Computed values

With r2SCAN+rVV10, we obtain for the reaction Al-N + H2 → Al-H + H-N of one molecule with one Al-N bond in amorphous Al3O3N network (at one 1.85 Å bond picked as typical, with the attacked Al bonded to 2 O and 2 N, and the leaving N to 4 Al at angles of 85°, 107° and 125° to the bond, in the product) (remark: a learned potential made the glass; other bonds change too; the attacked bond doesn't fully break) a leaving-group distance d(Al–N_lg) at the attacked Al of 1.92 Å, a r(Al_attacked–H_mol) for the molecule's attacking atom of 1.92 Å, a d(H_attacking–H_transferred) of 2.94 Å and a distance d(N–H) between the leaving and transferred atoms of 1.04 Å.